formula & space group & case & theory & remark & VBM depth below vacuum [eV] \\
\hline
(010) Ga2AlInS6 surface & Cm & thickness t = 7.4 Å & HSE06@PBE & - & 6.09 \\
(010) ordered In0.5Sc0.5N surface & Pna2_1 & thickness t = 7.0 Å & RPBE & - & 3.99 \\
ordered Mg0.5Hg0.5I2 & P2_1/m & two-dimensional crystal, 1 ML & PBE+D3(BJ) & - & 6.15 \\
Mo2SeS2Te & - & two-dimensional crystal & PBE0@PBE & doubtful & 5.60 \\